In substituting for Zn at the 180° domain wall on (21-30) in wurtzite ZnO (kinked IDB*, kink spacing 2½ cells, migrating by kink motion, charge state +1, one defect per 89 Å² of wall) was studied in PBEsol on r²SCAN+rVV10 geometries (remark: not checked against measurements; uncorrected for its images' field, which can attract the wall), where its barrier for the wall to step through the defect (easier direction) equals 0.243 eV, its barrier for the wall to step through the defect (harder direction) equals 0.245 eV, its highest overall climb for the wall to pass the defect (easier direction) equals 0.508 eV and its highest overall climb for the wall to pass the defect (harder direction) equals 0.517 eV.
Within HSE06 on r²SCAN+rVV10 geometries, Gd substituting for Ga at the 180° domain wall on (21-30) in wurtzite GaN (kinked IDB*, kink spacing 2½ cells, migrating by kink motion, charge state 0, one defect per 87 Å² of wall) (remark: not checked against measurements) is found to have a barrier for the wall to step through the defect (easier direction) of 0.854 eV, a barrier for the wall to step through the defect (harder direction) of 0.872 eV, a highest overall climb for the wall to pass the defect (easier direction) of 1.269 eV, a highest overall climb for the wall to pass the defect (harder direction) of 1.362 eV and a barrier for the same area of wall without the defect of 1.137 eV.
Within HSE06 on r²SCAN+rVV10 geometries, Ti substituting for Ga at the 180° domain wall on (21-30) in wurtzite GaN (kinked IDB*, kink spacing 2½ cells, migrating by kink motion, charge state +1, one defect per 87 Å² of wall) (remark: not checked against measurements; uncorrected for its images' field, which can attract the wall) is found to have a barrier for the wall to step through the defect (easier direction) of 0.888 eV, a barrier for the wall to step through the defect (harder direction) of 0.889 eV, a highest overall climb for the wall to pass the defect (easier direction) of 1.317 eV and a highest overall climb for the wall to pass the defect (harder direction) of 1.318 eV.
Within LDA on r²SCAN+rVV10 geometries, the Ti-site Mn dopant–oxygen vacancy complex at the 180° (100) domain wall in tetragonal BaTiO$_{3}$ (epitaxially strained to SrTiO$_{3}$ along a and b, q = 0, defect sites (0.5, 0.5, 0.5) and (0.5, 0.5, 0) in the nonpolar reference cell, 1 complex per 65 Å² of DW, DW constrained to migrate as a flat plane) (remark: not checked against measurements; one structure has almost no gap; the spin state differs between the structures; the defect partly reverses its neighbours; may not be converged with the cell's length) is found to have a barrier for the wall to step through the defect (easier direction) of 0.149 eV, a barrier for the wall to step through the defect (harder direction) of 0.154 eV, a highest overall climb for the wall to pass the defect (easier direction) of 0.418 eV and a highest overall climb for the wall to pass the defect (harder direction) of 0.436 eV.
aluminum replacing zirconium paired with a vacancy of oxygen at the 180-degree domain wall on (010) in polar orthorhombic (Pca21) ZrO$_{2}$ (opposite sign of tetragonal distortion in the two domains, no polar-layer offset, local Pbca structure, defect of charge +1 at fractional coordinates (0, 0, 0) and (-0.25, -0.25, -0.25) of the paraelectric parent, 3-coordinated oxygen site, wall area 54 Å² per defect, oxygen crosses the cation plane as the wall moves) was studied in PBEsol on r²SCAN+rVV10 geometries (remark: not checked against measurements; the defect partly reverses its neighbours; the defect changes its form as the wall passes; a layer can be half reversed, so the wall's places are only nominal; a lower form, in which an atom hops or much of the host moves, isn't counted; uncorrected for its images' field, which can attract the wall), where its barrier for the wall to step through the defect (easier direction) equals 0.424 eV, its barrier for the wall to step through the defect (harder direction) equals 0.584 eV, its highest overall climb for the wall to pass the defect (easier direction) equals 0.973 eV and its highest overall climb for the wall to pass the defect (harder direction) equals 1.278 eV.